Computed values

crystal	case	theory	remark	energy relative to the polar Pca21 film [meV per formula unit]
antipolar orthorhombic (Pbca) HfO2 doped with 6.25 cat.% Gd, charge-compensated by oxygen vacancies on 1.56% of the O sites	εxx = εyy = -2% referred to the polar phase's (001) plane, this phase's own lowest-energy orientation, one SQS realization, Hf30Gd2O63	HSE06 on r2SCAN+rVV10 geometries	not checked against measurements	-47.9
antipolar orthorhombic (Pbca) ZrO2 with uncompensated vacancies on 1.56% of the O sites	clamped to the polar phase's (111) plane at -2% biaxial strain, in its own lowest orientation, Zr32O63 cell	DFT (PBEsol)	not checked against measurements	-18.6